DFT results

a learned potential, Reuss's bound at 300 K, on a structure that the potential relaxed and DFT didn't gives MgRuSi (space group P4/nmm) a Reuss bulk modulus at 300 K by a learned potential of 109.4 GPa.

a learned potential, Reuss's bound at 300 K, on a structure that the potential relaxed and DFT didn't gives NaSc4P4 (space group P4/nmm) a Reuss bulk modulus at 300 K by a learned potential of 53 GPa.